Computed values

DFT (r2SCAN) predicts that the point defect Coᵢ in cubic ordered Ga₀.₂₅Al₀.₇₅P [P-43m, no. 215] (atomically ordered alloy) (remark: a lower state may be missing) has a no. of unpaired electrons for defect charge +1 of 2, a no. of unpaired electrons for defect charge 0 of 1, a no. of unpaired electrons for defect charge -1 of 0.0, a m_loc(Co), q = +1, PAW-sphere projection of 1.77 Bohr magnetons and a m_loc(Co), q = 0, PAW-sphere projection of 1.10 Bohr magnetons.
transition-state theory on RPBE with PBEsol's prefactor gives an isolated Mo adatom at the B-type step (triangular microfacet) on Pd(111) (remark: the same calculation in r2SCAN+rVV10 missed its lab check on barriers; the adatom is metastable, as it's lower once it enters or rearranges the surface; functionals disagree on its spin; the slab's magnetism may be an artefact; the prefactor is assumed, and may be tenfold off; only a scale, as the barrier is under 3 kT) a rate constant k(250 °C) per path for descent of the step by the exchange mechanism of 4.5e+11 s⁻¹ and a rate constant k(400 °C) per path for descent of the step by the exchange mechanism of 7.5e+11 s⁻¹.
rev-vdW-DF2//r²SCAN+rVV10 predicts that the reaction O-H* + ZrCp(NMe2)3 → O-Zr(C5H5)(NMe2)2* + HNMe2 (first ligand exchange) on hydroxylated anatase-phase TiO₂ (001), terminal OH site density 4.7 per nm² (slab model with a 1.28 nm² lateral cell) (remark: not checked against measurements; a more strongly bound state lies off this path; an electron probably moves on adsorption; charge probably enters the slab's conduction band, so it's sensitive to the k-mesh and method; the surface has already gained unpaired spins) has an adsorption energy before reaction (negative if bound) of -0.58 eV.
hybrid DFT (HSE06) predicts that an O vacancy with added H near the interface of amorphous Al2O3 on β-Ga2O3(-201) (3.1 Å into the amorphous Al2O3 from interface 1) (remark: one site in one model; the passivant doesn't stay bonded at the defect; this method missed its lab check) has an isotropic part of the 27Al hyperfine tensor at the atom with the largest spin, charge state +2 of 649.5 MHz.